| compound | symmetry | system | functional | remark | result |
|---|---|---|---|---|---|
| Ir1 O6 Ta1 Zn1 | P42nm | - | r2SCAN | - | average on-site force constant of Zn 130 N/m; average on-site force constant of Ir 684 N/m; average on-site force constant of Ta 350 N/m; average on-site force constant of O 227 N/m |
| Ca3In2P4 | Pnnm | - | HSE06 | - | optical dielectric constant 8.47; refraction index 2.91; n_max − n_min 0.079; sub-bandgap reflectance 0.239; electronic polarizability 36.8 Å³ per formula unit |
| A15 Mo3Ga | Pm-3n | - | r2SCAN | - | 1D u_rms(Mo) at 298 K 0.053 Å; 1D u_rms(Ga) at 298 K 0.062 Å |
| Sb1 Se2 | C2/m | at 300 kelvin | r2SCAN+rVV10 | - | median heat-carrier MFP 14 nm; v_median of heat-carrying phonons 1.6 km/s; median phonon lifetime (heat-carrying modes) 8.8 ps |
| F3 S1 Sr3 | R-3 | - | r2SCAN | - | phonon cutoff frequency 343 cm⁻¹; frequency of the uppermost LO branch as q → 0 339 cm⁻¹; average phonon wavenumber 180 cm⁻¹; θ_D (from mean phonon frequency) 346 K; max. phononic bandgap width 0 cm⁻¹; zero-point energy correction 33.6 meV/atom |
| HfTiN2 | P4/mmm | N 1s core level, reference: TiN, in space group 225 | r2SCAN | - | electron binding energy with the Fermi level taken as zero 397.40 eV; XPS binding energy shift 0.23 eV; initial-state component of the XPS chemical shift 0.16 eV; screening correction to the initial-state core-level shift 0.07 eV |
| Na2 O4 U1 | Pbam | hole transport | HSE06 with spin–orbit coupling | - | 600 K Seebeck coefficient when doped to 1e+18 carriers per cubic centimeter 736 μV/K; 600 K Seebeck coefficient when doped to 1e+19 carriers per cubic centimeter 538 μV/K; 600 K Seebeck coefficient when doped to 1e+20 carriers per cubic centimeter 341 μV/K; 600 K Seebeck coefficient when doped to 1e+21 carriers per cubic centimeter 156 μV/K |
| Ir1 Mg1 O6 Sr3 | R-3c | at 300 kelvin | r2SCAN | - | ω at 50% κ_ph accumulation (100 nm grains) 79 cm⁻¹; ω at 90% κ_ph accumulation (100 nm grains) 261 cm⁻¹ |
| Ba2CoRuO6 | C2/m | - | r2SCAN+U | - | total magnetic moment per atom 0.00 μB/atom |
| O1 Si1 Sr3 | Pnma | - | HSE06 with spin–orbit coupling | - | intrinsic carrier conc. (T = 600 K) 2.4e+16 cm⁻³; intrinsic carrier conc. (T = 900 K) 5.6e+17 cm⁻³ |
| Al1 Ga1 Te4 Zn1 | I-4 | - | r2SCAN and r2SCAN+rVV10 | signs depend on the cell's orientation | electro-optical coefficient r63 -4.18 pm/V; electro-optical coefficient r41 -4.05 pm/V; electro-optical coefficient r51 0.54 pm/V; electro-optical coefficient r13 0.49 pm/V |
| Mg4 O9 Sb2 | P-3c1 | - | r2SCAN | - | energy above hull (E_hull) 0.0 meV/atom; cohesive energy of the solid 4.87 eV/atom; calculated density 4.98 g/cm3; E_form (SOC) -2.370 eV/atom |